tetragonal LiAgAl$_{2}$Se$_{4}$ (102) (#82) by r2SCAN meta-GGA → surface energy per unit area 0.5 J m-2